DFT results

Experimentally, unstrained SiO2 (phase not stated) has a band gap of 9.0 eV (300 K). When orthorhombic tridymite (SiO2) (space group C2221) (-1% biaxial strain in the (001) plane) is calculated with DD-RSH-CAM, the computed energy band gap is 11.00 eV.

When Ga₅P₂As₂Sb (space group Imm2, No. 44) is calculated with DFT-HSE06, the computed energy band gap is 1.31 eV.

When Y₆WO₁₂ (space group R3̄, No. 148) (ε_[0001] = +2.4%, uniaxial) is calculated with DFT-HSE06, the computed energy band gap is 4.74 eV.

We ran PBE0 on dreyerite (BiVO₄) (ε_[100] = +1.6%, uniaxial) and found that its computed energy band gap is 4.67 eV.

We ran BLYP on Co2NbSi2 (space group I4/mmm) (+1.6% biaxial strain in the (100) plane) and found that its computed energy band gap is 0.00 eV.

We ran HISS on InGa₂Al₃As₄Sb₂ (space group Cm, No. 8) (ε = +3% along [100], all other strain components zero) and found that its computed energy band gap is 1.02 eV.

When ZnIr₂S₄ (space group Fd3̄m, No. 227) is calculated with SCAN0, the computed energy band gap is 3.09 eV.

When Al₄N₃P (space group P4̄3m, No. 215) (+0.75% (001) biaxial strain) is calculated with DFT-HSE06, the computed energy band gap is 0.56 eV.

When Nb₂Sn (space group Cmmm, No. 65) (in the unit cell of Hf₂Sn) is calculated with AM05, the computed energy band gap is 0.00 eV.

When Cu₂InScO₄ (space group C2/m, No. 12) is calculated with DFT (LDA), the computed energy band gap is 1.10 eV.

When Hf₃S₂Se₃Te (space group P3m1, No. 156) ((0001) biaxial strain, ε_∥ = -2.4%, ε_⊥ = 0) is calculated with HSE06+D3(BJ), the computed energy band gap is 0.00 eV.

When La₂YScO₆ (space group P1, No. 1) is calculated with DFT-HSE06, the computed energy band gap is 5.78 eV.

We ran SCAN on MgPbSn₂Te₄ (space group P2/m, No. 10) (+3% (001) biaxial strain) and found that its computed energy band gap is 0.00 eV.

When Cu2ZnSnSe4 (I-4) at ambient pressure is measured, the band gap is 1.0 eV (direct). We ran r2SCAN+rVV10 on kesterite-type Cu₂ZnSnSe₄ (under 6 GPa) and found that its computed energy band gap is 0.28 eV.

When ordered GaSe₀.₅S₀.₅ (space group P2/m, No. 10) is calculated with rVV10, the computed energy band gap is 0.55 eV.

We ran DD-RSH-CAM on Zn₂GeSiN₄ (space group I4̄, No. 82) (-1% (001) biaxial strain) and found that its computed energy band gap is 4.66 eV.